- film of Im-3m Ta(110) on R-3m CuFeO2(11-20): r²SCAN+rVV10 with HSE06 band edges (remark: this method failed a lab check: a barrier's change between two metals on one substrate) Schottky barrier to the conduction band 0.690 eV, Schottky barrier to the valence band 1.03 eV
- Fm-3m DyH2(110) on top of I4/mmm Ba2ZrS4(001): r²SCAN+rVV10 closest atomic contact across the interface 2.64 angstrom, interface dipole barrier -0.538 eV
- I-42d CuInS2(110) on a Fd-3m Si(100) substrate, coincidence cell 2: r²SCAN+rVV10 with HSE06 band edges VBO (film − the substrate) -0.333 eV, CBO (film − the substrate) -0.261 eV; vs experiment: the interface of Si with CuInS2: valence band offset 0.08 eV (in size, core-level XPS)
- In2AsP(110)–W interface: DFT-r2SCAN interface energy 1.66 J/m²